First-principles data

Formula, Space group, Case, Method, Remark, Result
gaseous B(CF3)Cl2, -, name: dichloro(trifluoromethyl)borane, G0W0@ωB97X-D3(BJ)//ωB97X-D3(BJ), not checked against measurements, "binding energy of occupied level 18, counted from the highest, with levels of like energy grouped 40.8 eV"
O vacancy with added N near the interface of orthorhombic Hf0.5Zr0.5O2(100) on amorphous Al2O3, -, "0.7 Å deep in a-Al2O3, measured from interface 1", HSE06, one site in one model; a lower structure may be missing; not checked against measurements, binding energy (positive if bound) relative to a free N atom (Fermi level at mid-gap of orthorhombic Hf0.5Zr0.5O2) 2.54 eV
titanium aluminide (TiAl), P4/mmm, "Cl at a vacancy trap on the Al sublattice, chlorine with 4 Ti and 4 Al in its coordination shell", r2SCAN, "run without spin, though r2SCAN would give the crystal moments", QTAIM atomic charge q(Cl) -1.03 e; V_Bader(Cl) 19.0 Å3
CHCHC/Mo5Si3(110) (Si-terminated), -, -, RPBE//rev-vdW-DF2, the same calculation in rev-vdW-DF2 missed its lab check, reaction energy of formation from gaseous CH4 and gaseous H2 4.63 eV